Crystal; Space group; System; Method; Remark; Result
interstitial B at the Σ3 (111)[1-10] symmetric tilt grain boundary in bcc W; -; one B atom per 0.17 nm² of boundary, pulled along its normal at 0 K with the lateral lattice held, 30-site bicrystal 4.5 Å across at its narrowest with boundaries 14 Å apart; PBEsol; "not checked against measurements; too small to tell from the scatter between runs"; change in ideal tensile strength relative to the clean grain boundary -6.2 %
gas-phase dissociative ionization e⁻ + ZrF(NMe2) → ZrF + NMe2⁺ + 2 e⁻; -; -; ωB97M-V//ωB97X-D3(BJ); "not checked against measurements; a ground state's spin is unsure; the ion is taken intact, though it has a lower isomer"; thermochemical threshold Eth(0 K) 12.49 eV
non-crystalline InGaZnO4 formed by cooling at 3 kelvin per picosecond; -; "O atom (bonded to 3 In and 1 Ga; 3.32 Å from the defect) at an O vacancy (charge +2; the missing O was bonded to 3 In; nearest metals In at 1.9 Å, In at 2.3 Å, In at 2.3 Å, Ga at 3.0 Å and Ga at 3.5 Å)"; r²SCAN; "such values missed their lab check; a learned potential made the glass"; "¹⁷O QCC (C_Q) 2.63 MHz; asymmetry parameter of the nuclear quadrupole interaction 0.27"
B3 aluminum phosphide; -; Sb at the Al position (SbAl), neutral, 1e20 defects/cm³; r²SCAN + T-matrix and Boltzmann transport; this method missed its lab check; "lattice thermal conductivity at room temperature with defect scattering from the mass difference only 46.3 W m-1 K-1; lattice thermal conductivity κL at room temperature including only the force-constant perturbation of the defect 37.7 W m-1 K-1"
Pd at the coincidence interface of Cu(111) with Ti-terminated TiN(111); -; most stable site, one solute atom per 0.66 nm², matched at 4:3 surface cells, rotated by 30°, TiN strained by -2.4% and -2.4%; r²SCAN; an idealized interface, with no sites tried inside the TiN; "nearest Ti neighbor distance of the Pd solute 2.43 Å; nearest Cu neighbor distance of the Pd solute 2.48 Å; atoms-in-molecules (AIM) charge of the Pd solute atom -0.74 e; on-site moment of the Pd solute by Hirshfeld population analysis 0.00 μB; Voronoi volume VV of solute Pd 13.1 Å³"
tetragonal (P42/nmc) ZrO2 with Ba on 3.12% of the cation sites and compensating vacancies on 1.56% of the O sites; -; clamped to the polar phase's (111) plane at 0% biaxial strain, in its own lowest orientation, one quasi-random Zr31BaO63 cell; r²SCAN+rVV10; -; "cell volume per cation 34.10 Å³; half the trace of the in-plane stress tensor (tensile positive) 0.7 GPa"
TiAl; P4/mmm; C trapped at a vacancy of Ti, C next to 2 Al and 3 Ti; r²SCAN; run without spin, though r2SCAN would give the crystal moments; "ħω_min of the three C normal modes (frozen host) 48 meV; second-lowest of the three local vibrational mode energies of C (host atoms fixed) 76 meV; highest vibrational mode energy ħω of C (host atoms fixed) 82 meV"
pristine p(2×2)-reconstructed Ge(100) with buckled dimers; -; "Cl atom (in CH3AlCl; bonded to Al) of reacted AlMe2Cl (split into CH3AlCl (on Ge) and CH3 (on Ge)), coverage 0.78 per nm²"; HSE06 ΔSCF on r²SCAN+rVV10 geometries; "its lab check passed, but had no case like this; other products may be lower"; Cl 2p3/2 XPS binding energy referred to the vacuum level of the surface before adsorption and calibrated to a single measured peak 203.17 eV